First-principles data

Crystal  Space group  Functional  Volume [Å³/atom]
hexagonal LaPdSb  No. 186  r2SCAN+rVV10  25.1
FeScSbO6  P312  PBE  11.2